DFT results

compound	space group	system	method	result
PtInGa	F-43m	neutral Pt vacancy, 24-atom cell, from the pure elements	MACE-MPA-0 (machine-learned potential)	defect formation enthalpy ΔH_f 1.83 eV
SbVN2Cl2	R3m, no. 160	sheet, layer count 2	PBE+D3(BJ)	mean NN distance 2.242 Å; separation of the outermost nuclei along the surface normal 15.44 Å; average spacing between adjacent layers 9.197 Å